Calculated properties

compound & space group & system & method & remark & result \\
\hline
CdSiPAs & I212121 & Bi substituting for As, 10% Bi & HSE & - & lattice constant a 5.779 Å; b 5.883 Å; length of lattice vector c 10.79 Å; doped-site bond distance d_avg, averaged over the 4 nearest neighbours 2.703 Å; relative variation of the volume per atom 1.626 % \\
WSnO5 & C2 & - & r²SCAN & - & lattice constant a 12.73 Å; b 4.845 Å; length of lattice vector c 5.563 Å \\
Ge2Si3C3 & Pm & Ga_Ge defect (site 2 of 2), 1 in 8 & r²SCAN & - & lattice constant a 4.807 Å; b 3.143 Å; length of lattice vector c 6.877 Å; average distance from the dopant site to its nearest neighbor 2.039 Å; relative variation of the volume per atom -0.260 % \\
BiLa2O2 & I4/mmm & Nb_La defect, 25% Nb & r²SCAN & - & lattice constant a 4.013 Å; length of lattice vector c 12.94 Å; doped-site bond distance d_avg, averaged over the 4 nearest neighbours 2.019 Å; relative variation of the volume per atom -12.02 % \\
SnAg2SSe2 & Cmc2_1 & - & HSE & - & lattice constant a 12.78 Å; b 7.384 Å; length of lattice vector c 6.847 Å; crystal density 5.391 g/cm3; average nearest-neighbor distance 2.527 Å; smallest interatomic separation 2.484 Å \\
GaAuMg2Sr & I4mm & Ca_Mg defect, 1 in 10 & r²SCAN & - & lattice constant a 4.498 Å; length of lattice vector c 12.09 Å; doped-site bond distance d_avg, averaged over the 8 nearest neighbours 3.106 Å; relative variation of the volume per atom 2.455 % \\
Cd4Mg3S4Se3 & P1 & - & HSE & - & lattice constant a 4.176 Å; b 9.305 Å; length of lattice vector c 10.23 Å \\
Sn3GaAg4Sr2 & C222 & In_Sn defect (4-fold site), 1 in 9 & GGA-PBEsol & - & lattice constant a 6.428 Å; b 6.464 Å; length of lattice vector c 11.45 Å; doped-site bond distance d_avg, averaged over the 4 nearest neighbours 2.728 Å; relative variation of the volume per atom 0.021 % \\
Mn2Sr2O5 & Pbam & Pb_Mn defect, 1 in 8 & r²SCAN & not the ground state & lattice constant a 5.544 Å; b 10.83 Å; length of lattice vector c 3.882 Å; doped-site bond distance d_avg, averaged over the 5 nearest neighbours 2.348 Å; relative variation of the volume per atom 2.424 % \\
Cd2Zn3S2Te3 & Cm & - & r²SCAN & - & lattice constant a 7.357 Å; b 4.253 Å; length of lattice vector c 17.61 Å; crystal density 5.283 g/cm3; average nearest-neighbor distance 2.549 Å; average distance from S to its 4 nearest neighbors 2.524 Å \\
Pd5ZrAs & P4/mmm & - & r²SCAN & - & lattice constant a 4.031 Å; length of lattice vector c 7.043 Å \\
CdAlBiTe & R3m & - & r²SCAN & - & lattice constant a 4.544 Å; length of lattice vector c 22.50 Å; crystal density 5.891 g/cm3; average nearest-neighbor distance 2.734 Å; average distance from Al to its 4 nearest neighbors 2.737 Å \\
In4AuNi & P4/mmm & - & r²SCAN & - & lattice constant a 4.450 Å; length of lattice vector c 6.503 Å \\
Hf2AlN MAX phase & P63/mmc & - & r²SCAN & - & lattice constant a 3.180 Å; length of lattice vector c 14.28 Å \\
AlCo2Ti & P4/mmm & - & r²SCAN & - & lattice constant a 4.102 Å; length of lattice vector c 2.916 Å \\
Pd6HfSc & P4/mmm & Au_Pd defect (next to 4 Hf and 8 Pd), 1 in 24 & r²SCAN & - & lattice constant a 3.988 Å; length of lattice vector c 7.940 Å; doped-site bond distance d_avg, averaged over the 12 nearest neighbours 2.826 Å; relative variation of the volume per atom 0.446 % \\